Formula & System & Theory & Remark & O 1s XPS binding energy shift (initial-state approximation) referenced to the mean of all O sites in the defect-free film [eV] & Initial-state O 1s core-level shift (CLS) from the same atom's binding energy in the pristine structure [eV] \\
\hline
low-density a-InGaZnO₄ model with ρ = 5.24 g·cm⁻³ & O atom (bonded to 1 In, 1 Ga and 1 Zn; 2.60 Å from the defect) at interstitial H (charge -1; as H on metal; nearest metals Zn at 1.8 Å, In at 1.9 Å, Zn at 2.7 Å, Ga at 2.7 Å and In at 2.8 Å) & r2SCAN meta-GGA & not checked against measurements; a learned potential made the glass; usually not the lowest form at this charge; includes a lasting rearrangement of the glass; without the cell's charged background, about 0.2 eV higher per unit of positive charge; with the core hole its sign may differ & 0.06 & 0.02 \\